Within PET-MAD-S 1.6 (machine-learned potential), B1 gallium(III) nitride (uniaxial [001] strain of -1%) is found to have an energy relative to the unstrained structure of 0.708 meV/atom and a uniaxial tensile stress (negative in compression) of -2.424 GPa.

AgBTe2 [Cc] (pressure: 4 GPa) was studied in r2SCAN (remark: doubtful: it relaxed to a cell whose proportions differ from the given one's by over 8%), where its lowest optical-branch frequency at the BZ center (negative for an imaginary mode) equals 30.48 cm^-1, its average high-frequency dielectric constant equals 12.00 and its direction-averaged n(0) equals 3.464.

AgLa [Pm-3m] was studied in LDA, where its DOS within ~0.2 eV of EF equals 1.064 states/eV per atom and its average vF equals 4.753 10⁵ m/s.

Within LDA, Cr3Si [Pm-3n] (-3.6% biaxial strain in the (001) plane, other dimensions held) is found to have a DOS within ~0.2 eV of EF of 0.606 states/eV per atom.